{"formula": "beta-UCdO4 (010)", "case": "14.1 Å thick", "xc": "SOGGA", "ionization potential [eV]": 6.6}
{"formula": "TaNbNi", "sg": "Fmmm", "case": "Pd substituting for Ni, 1 in 12", "xc": "HSE06", "density of states within about 0.4 eV of the Fermi level [states/eV per atom]": 0.721}
{"formula": "Cd4ZnSe2Te3", "sg": "Imm2", "case": "(010) surface, 8.8 Å film", "xc": "optB88-vdW", "ionization potential [eV]": 5.5}
{"formula": "CsSbF4", "sg": "C2", "xc": "DD-PBE0", "calculated widest gap near the Fermi level [eV]": 8.013, "calculated gap between filled and empty levels [eV]": 8.013}